Computed values

DD-PBE0 on HSE06 geometries predicts that Be at a substitutional site (Be_Si) in diamond cubic Si (charge -1, spin 1/2, about C3v symmetry, nucleus: Si with 1 Be at 2.20 Å and 3 Si at 2.35 to 2.37 Å, 3.65 Å from the atom with the most spin, mean of 3 alike) (remark: probably depends on the cell's size) has an integrated spin magnetization in the atom's Voronoi volume of 0.023 electrons.